Compound	Symmetry	System	Theory	Remark	Result
ordered Cd0.2Hg0.4Zn0.4Te	#1	Al_Zn defect (site 2 of 2), site fraction 1/6	BLYP	doubtful: it includes the strain energy of another functional's geometry	substitution energy E_sub 0.1 eV
Sn3Ge11	#160	Al_Sn defect (site 2 of 3), site fraction 1/9	DFT-r2SCAN	-	density of states within about 0.4 eV of the Fermi energy 0.098 states/eV per atom
InSiO3	#162	-	DFT-HSE06	-	cell volume per atom 13 A^3/atom
Sc6GeSe2S3	#12	-	DFT-r2SCAN	-	density of states within about 0.4 eV of the Fermi energy 0.447 states/eV per atom
Mg4Hf2Ti2P3N5	#1	-	DFT-r2SCAN	-	orientationally averaged effective hole mass (harmonic average) 0.334 m_e
La6CO5	#12	neutral O_i defect, relative to the pure elements, supercell of 36 atoms	DFT-PBEsol	-	energy of formation -3.5 eV
ZnSnAsSb	#9	-	PET-OMAD-S (machine-learned potential)	without LO-TO splitting	highest phonon wavenumber at q = 0 (without LO–TO splitting) 235 cm-1
ordered Ti2Ge0.5Si0.5	#124	(101) face, 3.9 Å thick film	DFT-r2SCAN	-	density of states within about 0.2 eV of the Fermi energy 1.243 states/eV per atom
MnPd4Ni4	#139	-	DFT-HSE06	doubtful: it includes the strain energy of another functional's geometry	E_f -0.3 eV/atom
LaCuO3	#57	(010) face, 12.6 Å thick film	vdW-DF-C09	-	calculated VBM–CBM gap 0.5 eV
Zr3V2Ge3	#193	neutral Zr_i defect, cell size N_atoms = 32	DFT-r2SCAN	-	density of states within about 0.4 eV of the Fermi energy 0.570 states/eV per atom
6H-SiC	P63mc	Cd substituting for Si (site 3 of 3), 1 in 24	DFT (LDA)	doubtful: the moment doesn't fit the electron count, so bands are partly filled on this k-mesh	cell spin magnetic moment 0.624 μ_B; largest on-site spin moment 0.073 μ_B